bare Ta(110), surface Ta atom (bonded to H and 10 Ta, and to Si of the adsorbate; 0.1 Å above the adsorbate-free surface's top heavy atom) beside the adsorbed product of the step SiH2Cl* → SiH2* + Cl* (earlier: SiH2Cl2 dissociates at its bond to Cl), coverage 0.81 per nm²
functional: RPBE ΔSCF on r²SCAN+rVV10 geometries
remark: its lab check passed, but had no case like this; the product may have lower forms
Ta 4f7/2 binding energy (referenced to the Fermi level, calibrated to one measured line): 21.94 eV
Ta 4f7/2 core-level shift with respect to the substrate line: 0.37 eV